With r²SCAN, we obtain for an O atom (bonded to 2 In and 2 Zn; 3.23 Å from the defect) at an O vacancy (charge 0; the missing O was bonded to 3 In and 1 Ga; nearest metals In at 2.0 Å, Ga at 2.0 Å, In at 2.2 Å, In at 2.5 Å and Zn at 3.5 Å) in reduced-density amorphous InGaZnO₄ (ρ = 4.75 g cm⁻³) (remark: such values missed their lab check; a learned potential made the glass; the sign means little, as η is near 1) a ¹⁷O quadrupolar coupling constant C_Q of -1.94 MHz and a ηQ of 0.93.